DFT results

Formula, Space group, System, Functional, Remark, Result, experiment
SrPbHf2O6, Amm2, -1.6% uniaxial strain along [010], PET-OMat-S+D3(BJ) (machine-learned potential), -, strain energy 2.780 meV/atom; axial stress under uniaxial loading (tensile positive) -4.010 GPa, -
ordered Ta0.5Nb0.5N, P-6m2, -, MACE-MPA-0 (machine-learned potential), without LO-TO splitting, highest-frequency Γ mode without LO–TO splitting 566 cm-1, -
MnO, P42/mmc, -, GGA-PBE, not the ground state, theoretical density 5.088 g cm⁻³; avg. NN distance r_NN 1.974 Å; lattice constant a 3.013 Å; unit-cell parameter c 5.101 Å; mean bond length between the Mn site and its 4 nearest neighbours 1.974 Å, MnO (Fm-3m): density = 5.4 g/cm³ (298 K)
Cs3Cu2FeF9, P4/mmm, -, PBE+U, -, lattice constant a 4.098 Å; unit-cell parameter c 15.46 Å, -
MnTaSe2Te2, P-6m2, -, revPBE, not the ground state, magnetization M 0.5 μB per atom, -
NiTi2S4, C2/m, -, GGA-PBE, -, volume per atom 16 Å³/atom, -
NbWV2O8, P2/m, -0.75% uniaxial strain along [100], GGA-PBE, -, lattice constant a 4.712 Å; unit cell dimension b 2.938 Å; unit-cell parameter c 9.535 Å; theoretical density 6.373 g cm⁻³; avg. NN distance r_NN 1.970 Å; shortest bond length from O to its first coordination sphere 1.932 Å, -
TiMo2PtS8, P3m1, -, r²SCAN+rVV10, -, computed band gap 0.0 eV, -
Sr2OS, R-3m, -, PBE+D3(BJ), -, m_e* 0.44 m_e, -
TiTaSi4, P21/m, P21/m order with 33% unlike pairs, LDA, -, ΔH_f -0.5 eV atom⁻¹, -
Li2TaNbO6, R3, -, HSE06@PBE, -, computed minimum vertical band gap 6.065 eV, -
Al2PAs, P3m1, +3.6% shear strain between [1-100] and [0001], WC, doubtful, m_e* 0.32 m_e, -